[DFT-r2SCAN] BaSr2Sn3O9 (C2, #5): conduction-band effective mass at 5° from [10−1] = 0.28 mₑ, conduction-band effective mass normal to that direction = 0.32 mₑ
[DFT-r2SCAN] ZrTaCr (Imma, #74): ε″ (interband, 3 eV) = 16, ε″ (interband, 5 eV) = 11
[DFT-r2SCAN] Sr3Rh2Pd2As4 (P-3m1, #164): ε″ (interband, 0.5 eV) = 11, ε″ (interband, 0.75 eV) = 25, ε″ (interband, 1 eV) = 24, ε″ (interband, 1.25 eV) = 9.5, ε″ (interband, 1.5 eV) = 7.2, ε″ (interband, 2 eV) = 14
[DFT-r2SCAN] EuTiSbO6 (P312, #149): Sb 5s orbital occupancy per atom = 0.7, antimony 5s band centre (filled states only, valence band top at zero) = -7.42 eV, Sb 5p orbital occupancy per atom = 1.0, antimony 5p band centre (filled states only, valence band top at zero) = -4.42 eV, O 2p orbital occupancy per atom = 4.9, oxygen 2p band centre (filled states only, valence band top at zero) = -2.12 eV
[DFT-r2SCAN] Ca5Ge3O11 (P-1, #2): non-SOC r2SCAN band gap = 4.11 eV
[r²SCAN+rVV10 shifted to the HSE06 gap] SrAg2TeSe (P3m1, #156): computed offset of the absorption onset above the band gap = 0.08 eV, photon energy hν at the 10 per micron onset of direct absorption = 3.10 eV, direct optical absorption coefficient α at λ = 589 nm = 4.9 per μm, ideal PCE at 0.5 μm absorber thickness (direct transitions only) = 29.3 %
[r²SCAN+rVV10] RbK3Tl4Cl8 (R-3m, #166): electron effective mass = 0.51 mₑ
[DFT-r2SCAN] CuV2Se4 (Pm, #6): shear modulus G = 28.6 GPa, Young's modulus of elasticity = 74.3 GPa, ν = 0.30, ρ = 5.65 g/cm³, B = 61.6 GPa, universal anisotropy = 0.45
[DFT-r2SCAN] Y2Rh5Sb3 (Cmc21, #36): formation energy = -0.7 eV/atom
[r²SCAN+rVV10] Ca3Y3AgTe8 (R-3m, #166): minimum Y–Te interatomic distance = 3.06 Å, minimum Ag–Te interatomic distance = 3.11 Å, minimum Ca–Te interatomic distance = 3.13 Å
[DFT-r2SCAN] YCuIn (Pmma, #51): Bader volume averaged over Y sites = 16.6 Å³, Bader volume averaged over Cu sites = 20.2 Å³, Bader volume averaged over In sites = 26.6 Å³
[DFT-r2SCAN] Li3Pm2YS6 (C2/m, #12) (remark: 4f levels left out): computed smallest valence-to-conduction band separation at the same k-point = 2.65 eV
[DFT-r2SCAN] FrSr2AtO6 (R3): At 6p orbital occupancy per atom = 1.5, astatine 6p band centre (filled states only, valence band top at zero) = -4.74 eV, O 2p orbital occupancy per atom = 5.1, oxygen 2p band centre (filled states only, valence band top at zero) = -1.41 eV
[r²SCAN+U] K2NiO2 (I4/mmm, #139): separation of the two highest valence bands in the VBM spin channel = 0.03 eV
[DFT-r2SCAN] NaCl-type TbAs: ε′(633 nm) = 7.6, imaginary relative permittivity (2nk) at 633 nm = 10
[r²SCAN+rVV10] C12H11IO (P-1, #2): ΔE_hull = 206 meV per atom, cohesion energy = 4.94 eV/atom, ρ = 1.95 g/cm³, ΔEf with SOC = -0.041 eV/atom
[DFT-r2SCAN] LaSbO4 (P21/c, #14): principal component of the electric field gradient at the lanthanum site = 18.1 ×10²¹ V/m², (Vxx − Vyy)/Vzz at the La site = 0.50, magnitude of e²qQ/h at the La site = 89.9 MHz, maximum lanthanum nuclear quadrupole resonance (NQR) frequency = 18.8 MHz, principal component of the electric field gradient at the antimony site = 7.28 ×10²¹ V/m², (Vxx − Vyy)/Vzz at the Sb site = 0.06
[DFT-r2SCAN] AuBe12 (I4/mmm): minimum Be–Be interatomic distance = 2.12 Å, minimum Au–Be interatomic distance = 2.58 Å
[DFT-r2SCAN] La4PdPt2 (C2/m): second-order elastic constant C11 = 63.1 GPa, second-order elastic constant C12 = 37.5 GPa, second-order elastic constant C13 = 33.5 GPa, second-order elastic constant C22 = 81.1 GPa, second-order elastic constant C23 = 43.5 GPa, second-order elastic constant C33 = 76.9 GPa
[DFT-r2SCAN] SrTaO2N (Pmc21, #26): electron DOS mass mde = 0.70 mₑ, conduction band effective density of states Nc at 300 K = 1.5e+19 cm^-3, energy of the next conduction band above the lowest one = 0.29 eV, effective mass of holes = 0.85 mₑ, hole DOS mass mdh = 2.2 mₑ, VB effective density of states at 300 K = 8.1e+19 cm^-3
[r²SCAN+rVV10] Fr4CdBi2 (R-3m, #166): ΔE_hull = 0.0 meV per atom, ρ = 5.79 g/cm³, ΔEf with SOC = -0.467 eV/atom
[DFT-r2SCAN] Y4NiAl (F-43m, #216): ε″ (interband, 3 eV) = 12, ε″ (interband, 5 eV) = 6.6
[DFT-r2SCAN] La2AuGa (P4/mmm, #123): density of electronic states at εF = 0.79 per eV per atom
[DFT-r2SCAN] KIrGe (P4/nmm, #129): formation energy = -0.4 eV/atom